With HSE06, we obtain for BaGeB2Se6 in P1, #1 a high-frequency dielectric constant ε∞ of 6.52, a refractive index of 2.55, a birefringence δ of 0.158, a reflectance in the transparent region below the gap of 0.191 and an electronic contribution to the polarizability of 36.1 Å³ per formula unit.

Calculations on InGeS3 in P-31m, #162 with r2SCAN+rVV10 yield a F_vib(50 K) of 39 meV per atom, a F_vib(100 K) of 36 meV per atom, a F_vib(200 K) of 20 meV per atom, a F_vib(298 K) of -7 meV per atom, a F_vib(600 K) of -128 meV per atom and a F_vib(1000 K) of -348 meV per atom.

Calculations on hole carriers in Ca(PF6)F in P-1, #2 with HSE06 with spin–orbit coupling (remark: The holes are so heavy that they may hop rather than move in bands, which the calculation assumes) yield a Seebeck coefficient α for a doping density of 1e+18/cm³ at 300 K of 854 uV/K, a Seebeck coefficient α for a doping density of 1e+19/cm³ at 300 K of 655 uV/K, a Seebeck coefficient α for a doping density of 1e+20/cm³ at 300 K of 456 uV/K and a Seebeck coefficient α for a doping density of 1e+21/cm³ at 300 K of 252 uV/K.

With r2SCAN, we obtain for YCuS2 in P212121, #19 (remark: signs depend on the cell's orientation) an ionic Pockels tensor component r63^ion of 2.27 pm/V, an ionic Pockels tensor component r52^ion of 1.85 pm/V and an ionic Pockels tensor component r41^ion of 0.86 pm/V.

Calculations on BaBPO5 in P3121 with r2SCAN yield a formation energy of -2.91 eV atom⁻¹.

With r2SCAN, we obtain for YCoB2 in Pnma, #62 (T/K = 300) a phononic part of the thermal conductivity of 26 W/mK, a monoisotopic lattice thermal conductivity of 26 W/mK, a lattice thermal conductivity at a crystallite size of 100 nm of 13 W/mK, a lattice thermal diffusivity of 9.7 mm²/s, a volumetric heat capacity at constant volume of 2.68 MJ/(m³ K) and an anharmonic linewidth/frequency (heat-capacity-weighted, %) of 0.62.

Calculations on Y4N2Se2S in C2/m, #12 (T/K = 300) with r2SCAN yield a κL ∥ a (within one 100 nm grain) of 3.5 W/mK, a b-axis lattice thermal conductivity of a single 100 nm grain of 6.0 W/mK and an intragranular κ_lat along the c axis (grain size 100 nm) of 3.1 W/mK.

With r2SCAN+U and HSE06, we obtain for SrZnNiF6 in P-31c, #163 a centre of the most intense infrared absorption band of 347 cm^-1, an absolute infrared intensity of the most intense band of 952 km/mol, a total infrared intensity of 1847 km/mol and a wavenumber of the highest-lying longitudinal polar phonon of 488 cm^-1.